Computed values

amorphous SiO2 with 4.1 OH groups/nm², Cl atom (in Cl2Ge; bonded to Ge; one of 2 alike) of the adsorbed product of the step O-H* + O-GeCl3* → (O)2GeCl2* + HCl (earlier: GeCl4 binds at O-H and loses Cl as HCl), θ = 0.69 nm⁻²; PBEsol ΔSCF on r²SCAN+rVV10 geometries (remark: its lab check passed, but had no case like this; one small patch, and a learned potential made the glass; the surface is metastable, as it has a lower form; the product may have lower forms); Cl 2p3/2 core-level binding energy (CLBE, from the surface's pre-adsorption vacuum level, aligned to one measured peak): 205.78 eV